| Crystal | Space group | System | Theory | Remark | γ_surf [J/m^2] |
|---|---|---|---|---|---|
| triclinic Zr15WO32 | P1, triclinic | (2-10)-oriented surface | r2SCAN | - | 1.27 |
| Zr3Fe2Si3 | Cmcm | (010) surface | r2SCAN | - | 1.74 |
| tetragonal In2GaP3 | I-4m2, tetragonal | (001)-oriented surface | r2SCAN | - | 0.97 |
| monoclinic Cu7Ge | P21/m, monoclinic | (010)-oriented surface | r2SCAN | - | 1.30 |
| RaAg2GeS4 | I-42m | (001) surface | r2SCAN | - | 0.34 |
| hexagonal Zr2Te | P63/mmc, hexagonal | (10-13)-oriented surface | r2SCAN | - | 1.29 |
| triclinic TaSb7F40 | P-1, triclinic | (-111)-oriented surface | r2SCAN+rVV10 | - | 0.14 |
| tetragonal Nb3B2 | P4/mbm, tetragonal | (101)-oriented surface | PBEsol | - | 3.51 |
| monoclinic BiInS2 | P21/m, monoclinic | (101)-oriented surface | r2SCAN | - | 0.20 |
| orthorhombic MgZr2N3 | Pnma, orthorhombic | (010)-oriented surface | r2SCAN | - | 1.43 |
| monoclinic Fe8Ni | C2/m, monoclinic | (60-1)-oriented surface | r2SCAN | - | 2.53 |
| orthorhombic Sr3InP3 | Pnma, orthorhombic | (101)-oriented surface | r2SCAN | - | 0.65 |
| hexagonal Ta5P6 | P63/mcm, hexagonal | (11-20)-oriented surface | r2SCAN | - | 1.17 |
| monoclinic Sc4Te5 | C2/m, monoclinic | (201)-oriented surface | r2SCAN | - | 0.36 |
| orthorhombic CaPtCd | Pnma, orthorhombic | (210)-oriented surface | r2SCAN | - | 0.83 |
| cubic NdCu4Ag | F-43m, cubic | (111)-oriented surface | r2SCAN | - | 1.36 |
| cubic CsAlO2 | Fd-3m, cubic | (100)-oriented surface | r2SCAN | - | 1.19 |
| orthorhombic SmBi3O4Cl4 | Pmm2, orthorhombic | (012)-oriented surface | r2SCAN | - | 0.37 |
| tetragonal Dy2Ir2Sn | P4/mbm, tetragonal | (100)-oriented surface | r2SCAN | - | 1.33 |
| rhombohedral Li2Mg2Cu | R-3m, rhombohedral | (01-18)-oriented surface | r2SCAN | - | 0.83 |
| tetragonal LaPt2Al2 | I4/mmm, tetragonal | (104)-oriented surface | r2SCAN | - | 1.36 |
| Ag4HgSi2S7 | Cc | (001) surface | r2SCAN | - | 0.32 |
| tetragonal Nb2W3Mo4 | I4/mmm, tetragonal | (219)-oriented surface | r2SCAN | - | 3.27 |
| tetragonal Ag2CuAsSe4 | I-42m, tetragonal | (101)-oriented surface | r2SCAN+rVV10 | perhaps lowered by a distortion | 0.38 |